GGA-PBE gives Sn3Ge3Si4 (space group Imm2) (-1.5% biaxial strain in the (001) plane) a density of states N(E) averaged over approximately EF ± 0.2 eV of 0.093 states/eV per atom, a strain energy per atom of 4.026 meV atom⁻¹ and an average in-plane stress (σxx + σyy)/2 (tensile > 0) of -1.627 GPa. SCAN predicts that Ta (space group Im-3m) (at 1.5 GPa) has a density of states N(E) averaged over approximately EF ± 0.2 eV of 1.282 states/eV per atom and an average vF of 6.319 10⁵ m/s. GGA-PBE predicts that hexagonal TiC (space group P6₃/mmc, #194) (under biaxial strain of +2% in the (101̄0) plane, other dimensions fixed) has a density of states N(E) averaged over approximately EF ± 0.2 eV of 0.122 states/eV per atom. AM05 predicts that trigonal PtCuAl₃ (space group P3m1, #156) (under biaxial strain of +2% in the (0001) plane, other dimensions fixed) has a density of states N(E) averaged over approximately EF ± 0.2 eV of 0.191 states/eV per atom, a strain energy per atom of 11.48 meV atom⁻¹ and an average in-plane stress (σxx + σyy)/2 (tensile > 0) of 5.776 GPa. optB88-vdW gives monoclinic ZrTaGe₂Si₂ (space group C2, #5) a density of states N(E) averaged over approximately EF ± 0.2 eV of 0.299 states/eV per atom. RPBE gives monoclinic ZrWMo₂N₄ (space group P2/m, #10) (under uniaxial strain of -1.5% in the [010] direction) a density of states N(E) averaged over approximately EF ± 0.2 eV of 0.456 states/eV per atom. GGA-PBEsol gives AuBSe2 (space group P3m1) (-4.5% biaxial strain in the (0001) plane) a density of states N(E) averaged over approximately EF ± 0.2 eV of 0.207 states/eV per atom. GGA-PBE predicts that tetragonal CdSnSTe (space group P4/mmm, #123) (at the lattice parameters of PbSnSTe) has a density of states N(E) averaged over approximately EF ± 0.2 eV of 0.211 states/eV per atom and an average vF of 6.469 10⁵ m/s. GGA-PBEsol gives Ba2RuNbO6 (space group P4/mmm) a density of states N(E) averaged over approximately EF ± 0.2 eV of 0.326 states/eV per atom, a spin polarization near the Fermi level of -13.25 % and a max. atomic spin moment ms of 0.724 Bohr magnetons. GGA-PBEsol predicts that FePt2Ni5 (space group P4/mmm) (+1.5% biaxial strain in the (001) plane, other dimensions held) has a density of states N(E) averaged over approximately EF ± 0.2 eV of 1.290 states/eV per atom, a spin polarization near the Fermi level of -60.04 %, a max. atomic spin moment ms of 2.951 Bohr magnetons, a strain energy per atom of 7.690 meV atom⁻¹ and an average in-plane stress (σxx + σyy)/2 (tensile > 0) of 6.966 GPa. LDA predicts that monoclinic PtPd₃SiGe₃ (space group Pm, #6) ((001) in-plane biaxial strain of +2%) has a density of states N(E) averaged over approximately EF ± 0.2 eV of 0.267 states/eV per atom. LDA gives hexagonal NbReS₄ (space group P6̄m2, #187) (pressure: 6 GPa) a density of states N(E) averaged over approximately EF ± 0.2 eV of 0.704 states/eV per atom.